We ran PBEsol on rhombohedral Gd1 Li1 Se2 (No. 166) and found that its effective mass of electrons is 0.36 m0.
We ran r2SCAN on MgCdZnO3 (P3m1) and found that its effective mass of electrons is 0.24 m0.
When trigonal ordered MoS0.75Se0.75Te0.5 (No. 156) is calculated with LDA (remark: doubtful: the gap is so narrow that the bands may be inverted), the effective mass of electrons is 0.58 m0.
We ran mBJ on triclinic H2 O5 S1 Zn1 (No. 2) (-3.6% biaxial strain in the (100) plane, other dimensions held) (remark: doubtful: the differences between the cells may be largely numerical noise or rounding) and found that its effective mass of electrons is 0.56 m0.
We ran r2SCAN on WO3 (Cmcm) (-3% uniaxial strain along [100]) and found that its effective mass of electrons is 0.36 m0. In experiments on unstrained WO3 (P21/c), the electron mass is 0.9 m_e (298 K, approximate value).
We ran GFN1-xTB (tight binding) on h-BN (-1.5% biaxial strain in the (0001) plane) and found that its effective mass of electrons is 0.71 m0.
When CdZn2S3 (P3m1) is calculated with PBE, the effective mass of electrons is 0.16 m0.
When monoclinic C1 Na1 O2 (No. 14) (-0.5% uniaxial strain along [010]) is calculated with GLLB-SC (remark: doubtful: the differences between the cells may be largely numerical noise or rounding), the effective mass of electrons is 4.19 m0.
When monoclinic Al1 N3 Sc2 (No. 15) is calculated with PBEsol (remark: doubtful), the effective mass of electrons is 0.29 m0.
We ran LDA on tetragonal Cl1 F1 Rb2 (No. 123) and found that its effective mass of electrons is 0.44 m0.
When tetragonal Ag1 Cs1 F2 (No. 123) is calculated with revPBE, the effective mass of electrons is 0.45 m0.
We ran PBEsol on cubic Bi1 Cl6 K2 Rb1 (No. 225) (at 4.5 GPa) and found that its effective mass of electrons is 0.53 m0.
We ran r2SCAN on tetragonal ordered Hf0.75Zr0.25O2 (No. 115) and found that its effective mass of electrons is 1.07 m0.
We ran PBEsol on orthorhombic Ca3 In2 P4 (No. 58) and found that its effective mass of electrons is 0.22 m0.
When monoclinic Cd2 Mg3 S3 Se3 Zn1 (No. 8) is calculated with PBE, the effective mass of electrons is 0.17 m0.
We ran PBE on tetragonal ordered Sr0.5Ca0.5TiO3 (No. 123) and found that its effective mass of electrons is 0.57 m0.
We ran PBE on rhombohedral Al2 Mg1 N2 (No. 166) and found that its effective mass of electrons is 0.32 m0.
When rhombohedral ordered Mg0.5Cd0.25Zn0.25O (No. 160) is calculated with WC, the effective mass of electrons is 0.25 m0.
We ran PBE on monoclinic ordered Ga0.5Al0.5Sb (No. 8) (remark: doubtful) and found that its effective mass of electrons is 0.14 m0.
When olivine LiMnAsO4 (+0.5% uniaxial strain along [001]) is calculated with PBE (remark: not the ground state), the effective mass of electrons is 0.42 m0.
We ran r2SCAN on petedunnite (CaZnSi2O6) (C2/c) and found that its effective mass of electrons is 0.42 m0.
We ran r2SCAN on rhombohedral ordered ScIn0.5Ga0.5O3 (No. 146) and found that its effective mass of electrons is 0.41 m0.
When rhombohedral Al1 Ga1 O3 (No. 160) is calculated with RPBE, the effective mass of electrons is 0.29 m0.
When 8H-SiC (P63mc) (+1.5% uniaxial strain along [11-20], other dimensions held) is calculated with PBE, the effective mass of electrons is 0.39 m0. Experimentally, unstrained SiC (phase not stated) has an electron mass of 0.6 m_e.